Simulation summary

At the HSE06 level, Cs3V2Cl9 [P63/mmc] shows a calculated direct band gap of 2.90 eV.

At the HSE06 level, Bi2ScGaO6 [P21/c] shows a calculated direct band gap of 4.06 eV, a calculated energy gap including spin-orbit interaction of 3.31 eV and a calculated Eg^dir (with SOC) of 3.45 eV.